Calculated properties

With r2SCANh, we obtain for C6H4ClNO2 (P1) (at 3 GPa) a theoretical smallest direct gap of 4.120 eV.
With HISS+SOC, we obtain for Ir2ZnGa (P4/mmm, #123) an average volume per atom of 13.5 Å³ per atom.
Calculations on CsRbMg2Sb2 (P4mm) with PBEsol (remark: without LO-TO splitting) yield a highest Γ-point phonon frequency of 255 cm⁻¹.
Calculations on Al2Zr2Zn (I4/mmm, #139) with r2SCAN+rVV10 (remark: doubtful: it includes the strain energy of another functional's geometry) yield a formation energy from the elements of -0.32 eV per atom.
Calculations on MgAs2O6 (C2/m) (on the lattice of MgV2O6) with r2SCAN yield a static εr of 10.4.
Calculations on Co2PtNi (I4/mmm, #139) (-1% biaxial strain parallel to (100)) with EAM (force field) yield an E_strained − E_unstrained of 1.167 meV per atom and a half-trace of the in-plane stress tensor (compression negative) of -1.639 GPa.
Calculations on SnPtS2Se2 (Imm2) with GW (G0W0@r2SCAN) yield a theoretical smallest direct gap of 1.398 eV.
Calculations on Y3Ag4InS8 (C2/m, #12) with MACE-MPA-0 (machine-learned potential) yield a bulk modulus B0 of 49 GPa.
Calculations on Si3Ge2Sn (P3m1, #156) (uniaxial strain ε = -0.8% along [0001]) with HSE06 yield a theoretical VBM–CBM gap of 0.51 eV.
With r2SCAN-L, we obtain for Ca2FeO3 (Immm, #71) (fixed Sr2FeO3 cell) a total magnetic moment per atom of 0.52 Bohr magnetons per atom.
With PBEsol+U, we obtain for Cu2HgSiSe4 (I-42m) a hole effective mass (harmonic mean over directions) of 0.215 m_0.
Calculations on Cr2Rh (Fd-3m) with HISS yield a Poisson's ratio (Hill) of 0.284, a polycrystalline longitudinal elastic wave velocity vl of 7.229 km s⁻¹, a transverse acoustic velocity vT in polycrystalline form of 3.967 km s⁻¹ and an elastic Debye temperature θD of 578.5 K.
Calculations on Pb2TeI2 (R-3m, #166) with r2SCAN+rVV10 yield an average volume per atom of 39.1 Å³ per atom.
Calculations on Hf2FeCu (Fm-3m) with HSE06 yield a formation energy from the elements of -0.02 eV per atom.
Calculations on MgHg3SeTe3 (R3m) (-0.8% biaxial strain in the (0001) plane) with PBEsol yield a lowest optical phonon frequency at Γ (imaginary shown as negative) of 16.30 cm⁻¹.
Calculations on Mg4CdSSe4 (Imm2, #44) with PBEsol+D3(BJ) yield an electron effective mass of 0.18 m_0.
With HISS, we obtain for Cu6MgAl (P-6m2) (on the lattice of Cu6ZnAl) a theoretical VBM–CBM gap of 0.00 eV.
Calculations on Mg3BeC8 (Immm) with rVV10 yield a formation energy from the elements of 0.39 eV per atom.
Calculations on Zr2RuIn (P4/mmm) with PBEsol yield a formation energy from the elements of -0.44 eV per atom.
Calculations on GaGe3C3N (Pm, #6) (fixed GaSi3C3N cell) with r2SCAN yield a mean nearest-neighbour distance of 1.885 angstrom and a mean Ge-site bond distance (CN = 4) of 1.886 angstrom.
Calculations on TiNbRu3Ga (Amm2, #38) (under uniaxial strain of +3% in the [001] direction, other dimensions fixed) with PBEsol yield a density of states within about 0.2 eV of the Fermi energy of 0.204 states/eV per atom, an E_strained − E_unstrained of 14.34 meV per atom and a uniaxial stress (tension positive) of 10.35 GPa.
Calculations on AgIn2AsS2 (I-4m2, #119) (P = 2 GPa) with PBEsol+D3 (remark: without LO-TO splitting) yield a highest Γ-point phonon frequency of 314 cm⁻¹.
Calculations on CaZr2Pd2 (I4/mmm, #139) with HSE06 yield an average volume per atom of 23.2 Å³ per atom.
Calculations on CrB-type YSi (Cmcm) (-4.5% uniaxial strain along [010]) with LDA yield a density of states within about 0.2 eV of the Fermi energy of 0.514 states/eV per atom, a mean Fermi speed of 4.418 10⁵ m/s, an E_strained − E_unstrained of 31.25 meV per atom and a uniaxial stress (tension positive) of -11.13 GPa.
With PET-OMAD-S (machine-learned potential), we obtain for In3GaP3Bi (Pmm2, #25) a formation energy from the elements of -0.12 eV per atom.
Calculations on ordered Hf0.5Ti0.5Au (P4mm, #99) (P = 10 GPa) with HSE06 yield a theoretical VBM–CBM gap of 0.00 eV.
With HISS+SOC, we obtain for CdBeZn2S4 (P3m1) (+6.75% shear strain between [1-100] and [0001]) a theoretical smallest direct gap of 3.402 eV.
With rev-vdW-DF2, we obtain for BaAu2SnTe4 (I222, #23) a formation energy from the elements of -0.54 eV per atom.
With PBEsol, we obtain for Mg2CuAgSb2 (P-4m2) a theoretical VBM–CBM gap of 0.00 eV.
With PET-OMat-S (machine-learned potential), we obtain for Ga3AlSb2As2 (Fmm2, #42) (remark: without LO-TO splitting) a highest Γ-point phonon frequency of 316 cm⁻¹.
With PBEsol, we obtain for Hf2GaC (P63/mmc, #194) a formation energy from the elements of -0.81 eV per atom.
Calculations on NaSbSe2 (R-3m, #166) (-1.5% biaxial strain parallel to (11-20)) with PBEsol yield a theoretical VBM–CBM gap of 0.50 eV. Measurements on unstrained NaSbSe2 (Fm-3m) find a band gap of 1.3 eV (298 K, approximate).